First-principles data

According to DFT (r2SCAN), Fe3Y [R-3m] has an enthalpy of formation of 0.01 eV atom⁻¹.

According to hybrid DFT (HSE06), double perovskite MnNiTl2O6 (carriers: electrons) (remark: without spin-orbit coupling) has a HSE06 electron effective mass along the lightest direction of 0.29 m_e, a HSE06 electron effective mass along the heaviest direction of 0.31 m_e, a conduction-band DOS effective mass from HSE06 of 0.19 m_e, an assured DOS mass m_d* for electrons from HSE06 of 0.19 m_e, an electron Fermi-surface complexity factor calculated with the HSE06 hybrid functional of 0.5 and an assured HSE06 conduction-band complexity factor of 0.5.

According to DFT (r2SCAN), Sm2O4 [C2/m] has an enthalpy of formation of -3.15 eV atom⁻¹.

At the r2SCAN+rVV10 level, the (102) face of β-BeI2 shows a γ_surf of 0.24 J/m².

At the r2SCAN+D4 level, Bi6PoTe2 [P-3m1] shows a density ρ of 9.16 g cm⁻³, an energy above the lowest-energy combination of other phases of 128 meV/atom and an electronic DOS g(E_F) of 0.136 per eV per atom.

At the DFT (r2SCAN) level, Ti4RuOs3 [Im-3m] shows an enthalpy of formation of -0.81 eV atom⁻¹.

At the the Boltzmann equation for a metal (on r2SCAN's electron-phonon coupling, with PBEsol's spin-orbit correction) level, YTh2As2Se [Immm] (spin-orbit: if heavy) shows an intrinsic (phonon-limited) resistivity ρ at room temperature of 24.01 μΩ·cm, a lowest principal value of ρ_e-ph at room temperature from r2SCAN with any correction for spin-orbit interaction of 19.82 μΩ·cm, a r2SCAN electrical resistivity anisotropy ratio (max/min, including any SOC correction) of 1.49, an electron mean free path λ at room temperature (r2SCAN, with any SOC correction) of 6.2 nm, an electron transport relaxation time τ_tr at room temperature (Drude model, r2SCAN, incl. any SOC correction) of 8.8 fs and a r2SCAN resistivity of a square wire of width 8 nm at room temperature, including any spin-orbit correction of 29.4 μΩ·cm.

According to DFT (r2SCAN), the (012) face of Ga2La2PbBaO8 [P2/m] has a γ_surf of 0.88 J/m².

At the r2SCAN+rVV10 level, CdI2O6 [P21/c] shows a density ρ of 5.90 g cm⁻³ and a cohesive energy of 3.00 eV atom⁻¹. Experiment gives CdI2O6 (phase not stated) a density of 6.48 g/cm³ (298 K).

At the hybrid DFT (HSE06) level, Al4Si3O12 [Pmma] shows a total magnetic moment per atom of 0.00 μB per atom.

At the DFT (r2SCAN) level, MnCdS2 [P3m1] shows a maximum local magnetic moment of 4.20 μB, a magnetization of 0.00 T and a lowest energy among non-FM spin configurations, referenced to FM of -110 meV per magnetic atom.

At the r2SCAN+U level, V2SiO5 [P-1] shows a maximum local magnetic moment of 1.53 μB, a magnetization of 0.00 T and a lowest energy among non-FM spin configurations, referenced to FM of -32 meV per magnetic atom.

According to r2SCAN+rVV10, SnSb2 [P4/nmm] has a width of the photon-energy range with indefinite permittivity of 0.00 eV, a CIELAB chroma C*_ab of 0.0, a L* of 95, a red–green coordinate a* of 0.00, a color coordinate b* of 0.0 and a plasma energy (minimum over polarisation directions) of 7.09 eV.

According to r2SCAN, harmonic, PdSc2Si3 [P63/mmc] has a minimum optical phonon frequency at q = 0 (r2SCAN, imaginary given as negative) of 93 1/cm, a highest zone-centre mode frequency from r²SCAN, neglecting LO–TO splitting of 491 1/cm, a min. cell-doubling phonon freq. (r2SCAN, imaginary as negative) of 72 1/cm, a phonon ω_min (r2SCAN, negative if imaginary, else 0) of 0 1/cm, an ω_max (r2SCAN) of 496 1/cm and a mean phonon wavenumber at the r²SCAN level of 238 1/cm.

According to HSE06+D3, CF8S [Cmc21] has a mean atomic volume of 16.4 Å^3/atom.

According to r2SCAN+U, the (102) surface of BaCu2GeO4 [I41/acd] has an ionization potential of 5.28 eV.

According to r2SCAN+rVV10, Bi3LaSr3 [Cc] has a mean atomic volume of 36.2 Å^3/atom.

At the DFT (r2SCAN) level, Bi3In2 [I-43d] shows a width of the photon-energy range with indefinite permittivity of 0.00 eV, a CIELAB chroma C*_ab of 4, a L* of 89, a red–green coordinate a* of -2, a color coordinate b* of 3 and a plasma energy (minimum over polarisation directions) of 2.76 eV.

At the r2SCAN+U level, TaV2O10P [P4/n] shows a compression modulus of 45 GPa.

According to Meep, on r2SCAN+rVV10 with the gap of HSE06, InSb3O6 [C2] has a wire-grid polarizer extinction ratio at 193 nm of 48.6 dB and a wire-grid polarizer transmittance at 193 nm of 27 %.

At the DFT (r2SCAN) level, GeNS [Pbcn] shows a modulus of rigidity (G) of 49 GPa and a Young's modulus E of 118 GPa.

At the Boltzmann equation in r2SCAN+rVV10, with Si's mass set to 72.6 level, Be3SiAs2Te2 [P-4m2] (temperature: 300, mass of: Si, mass: 72.6) shows an average lattice thermal conductivity at room temperature (BTE, r2SCAN) with the atomic mass of one element changed of 55.03 W/(m·K), a phonon thermal conductivity κ_ph in the highest-κ direction at room temperature, from the Boltzmann equation with r2SCAN and a modified mass for one element of 63.58 W/(m·K), a smallest principal component of the lattice thermal conductivity tensor at room temperature from the Boltzmann transport equation with r²SCAN and a modified mass for one element of 37.94 W/(m·K), a lattice thermal conductivity anisotropy κ_max/κ_min at room temperature with one element's mass changed (BTE, r2SCAN) of 1.68, a κ_lat (avg., isotopically pure, 300 K, r2SCAN-BTE, mass of one element modified) of 69.67 W/(m·K) and an average phonon linewidth-to-frequency ratio at room temperature from the r2SCAN Boltzmann transport equation with the mass of one element modified of 0.20 %.

According to r2SCAN+rVV10, Be3MgTe4 [P-43m] has a mean atomic volume of 25.1 Å^3/atom.

At the DFT (r2SCAN) level, Ag4Cs7 [C2/m] shows a mean atomic volume of 82.4 Å^3/atom.